Calculated properties

* Hf2Al2Ca3SiO12 (No. 142): r²SCAN+U, at the ground state's structure predicted Ce³⁺ 5d level position below the host CBM 0.98 eV
* PaNa2Br6 (No. 58): r²SCAN+rVV10 bulk modulus K 18 GPa